Calculated properties

Formula; Symmetry; System; Functional; Remark; Result; experimental value
XA-type Cr2CoAl; -; -; DFT-PBEsol; doubtful; theoretical band-gap energy 0.00 eV; -
NaSbSe2; Fd-3m, No. 227; -; MACE-MPA-0 (machine-learned potential); -; formation energy per atom -0.64 eV/atom; -
B1 zirconium carbide (001) surface; -; 4.7 Å film; DFT-PBE; -; "nearest-neighbor distance averaged over all atoms 2.204 angstrom; geometric slab thickness excluding atomic radii 2.205 angstrom; minimum distance between any two atoms 2.204 angstrom"; -
jacutingaite Pt2HgSe3; -; neutral Va_Se, 36-atom cell; DFT (r2SCAN); -; density of states within about 0.4 eV of the Fermi energy 0.208 states/eV per atom; -
WVS4; P-6m2, No. 187; Sb_W, 1 in 4; hybrid DFT (HSE06); -; "M_tot per cell 4.318 μ_B; largest local magnetic moment (spin contribution) 1.091 μ_B"; -
Zr2Pt3S2Se8; P-3m1, No. 164; Br_S, 1 in 6; PBE+D3(BJ); -; "lattice parameter a 3.718 angstrom; c 27.18 angstrom; avg. dopant–NN distance (3 neighbors) 2.836 angstrom; lattice volume change on a per-atom basis 1.021 %"; -
Cd5ZnSe6; R3, No. 146; neutral Va_Cd (site 3 of 3), 24-atom cell; DFT (r2SCAN); doubtful: the moment doesn't fit the electron count, so bands are partly filled on this k-mesh; "theoretical widest band gap in the vicinity of the Fermi level 1.081 eV; theoretical occupied-unoccupied gap 0.000 eV"; -
Ti4IrNi3Si4; Pm, No. 6; neutral Ir_Ni (site 3 of 3), 24-atom cell; DFT-PBEsol; -; density of states within about 0.4 eV of the Fermi energy 0.622 states/eV per atom; -
TiSiC2; P3m1, No. 156; Al_Si (site 1 of 2), 1 in 8; DFT (r2SCAN); -; energy of substitution 1.41 eV; -
MgSiO3; C2/m; -; DFT-PBEsol; -; minimum distance between any two atoms 1.623 angstrom; -
Pb5S2Se3; C2/m, No. 12; Bi_Pb (next to 3 S and 3 Se), 1 in 15; DFT-PBEsol; doubtful: it includes the strain energy of another functional's geometry; energy of substitution 0.80 eV; -
corundum-type lutetium sulfide (0001) surface; -; 6.0 Å film; r2SCAN+D4; doubtful: it includes the strain energy of another functional's geometry; surface energy γ 1.14 J/m^2; -
Sc4AlN5; C2/m, No. 12; -; PET-OMAD-S (machine-learned potential); -; K0 209 GPa; -
boron nitride; Fmm2, No. 42; free-standing 2D crystal, 5 layers; LAK; -; EA 1.63 eV; BN (cubic, F-43m): electron affinity = -0.3 eV
CuAgIn2S4; P-4m2, No. 115; neutral Va_In, 32-atom cell, from the pure elements; PET-MAD-S 1.6 (machine-learned potential); -; E_form 3.70 eV; -
Ta6AsP5; P-62m; -; PET-OMAD-S (machine-learned potential); -; K0 193 GPa; -
Cd3SSeTe; Imm2; (010) surface, 4.4 Å film; DFT-PBE; -; EA 3.77 eV; -
TaReS2Te2; Imm2; neutral S vacancy (next to 2 Re and 1 Ta), 24-atom cell, from the pure elements; DFT-PBEsol; -; E_form 3.83 eV; -
KNaLa2Ti4O12; Imm2, No. 44; -; MACE-MPA-0 (machine-learned potential); -; formation energy per atom -3.20 eV/atom; -
HfTiN2; P4/mmm, No. 123; Nb_Hf, 1 in 8; WC; -; density of states within about 0.4 eV of the Fermi energy 0.385 states/eV per atom; -
MgCd2O3; P-3m1, No. 164; neutral Va_Cd, 24-atom cell, from the pure elements; SevenNet-l3i5 (machine-learned potential); -; E_form 3.43 eV; -
Ga2S2Se (010) surface; Cc, No. 9; 13.1 Å film; rev-vdW-DF2; -; valence band maximum below the vacuum level 6.10 eV; -
Bi4O4TeSe; Cmmm, No. 65; -; DFT-PBEsol; -; K0 83 GPa; -
W4SeS7; -; neutral S vacancy (site 1 of 3) in a sheet, 36-atom cell; HSE06@PBE; -; "theoretical widest band gap in the vicinity of the Fermi level 1.954 eV; theoretical occupied-unoccupied gap 1.954 eV"; -